Computed values

formula  case  theory  remark  log10 uptake rate on W(110) minus log10 uptake rate on HfO2 at 150 °C  log10 uptake rate on W(110) minus log10 uptake rate on HfO2 at 250 °C  log10 uptake rate on W(110) minus log10 uptake rate on HfO2 at 350 °C
pristine W(110) compared to a-HfO2 with a surface OH density of 6.7 per nm²  initial uptake of tetrakis(dimethylamido)hafnium with no inhibitor, under 10 Pa of precursor  transition-state theory on r2SCAN+rVV10 (no better than guessing on published processes)  this method missed its lab check on sticking probabilities; first steps on ideal surfaces, not a film's selectivity; one patch of a glass that a learned potential made; this approach missed its lab check on selectivity; uptake on W(110) may be too high  0.0  0.0  0.0